According to RPBE, barium manganate(V) in R3̄m (uniaxial strain ∥ [0001]: +1.5%) has a net magnetic moment of 0.3 μB/atom. At the PET-OMat-S (machine-learned potential) level, Hf₂V intermetallic in P3̄m1 (remark: without LO-TO splitting) shows a highest zone-center phonon frequency of 294 cm-1. At the rev-vdW-DF2 level, Zr₃Nb₃C₄ (zirconium niobium carbide) in P3m1 shows a density of states within about 0.2 eV of the Fermi level of 0.643 states/eV per atom. According to GGA-PBEsol, MnCdNF in P6̄m2 (under 5 GPa pressure) (remark: doubtful) has a density of states within about 0.2 eV of the Fermi level of 0.066 states/eV per atom and a spin polarisation near the Fermi level of 47.03 %. According to rev-vdW-DF2, HfPtS2Te2 in Pm (-1% biaxial strain in the (001) plane) has a lattice constant a of 6.127 Å, a lattice constant b of 3.723 Å, a lattice constant c of 6.261 Å, a density of 8.057 g/cm³, a mean distance to the nearest neighbour of 2.548 Å and a shortest distance from S to its first shell of neighbours of 2.470 Å. At the r²SCAN level, ordered K₀.₅Li₀.₅TaO₃ in R3m shows a density of 5.442 g/cm³, a mean distance to the nearest neighbour of 1.925 Å, a lattice constant a of 5.711 Å and a mean distance from the Ta site to its 3 nearest neighbours of 1.819 Å. According to PET-OMat-S+D3(BJ) (machine-learned potential), HfSi2O6 in C222 (at 3 GPa) has a volume of 17 Å³/atom. According to PBE+D3(BJ), Li₂FCl in P4/mmm has a calculated band gap of 6.8 eV. According to GGA-PBEsol, ordered Al₀.₅In₀.₅N in P3m1 has a bulk modulus of 162 GPa. According to r2SCAN+rVV10, Nb₃V₃Ru₂ intermetallic in R3m has a calculated band gap of 0.0 eV. According to HSE, ScPb₂SbO₆ in P4/mmm has a calculated band gap of 3.4 eV. At the LDA level, LiAuTaCl₆ (lithium gold tantalum chloride) in R3 (uniaxial strain ∥ [11̄00]: -2%) shows a calculated band gap of 0.0 eV.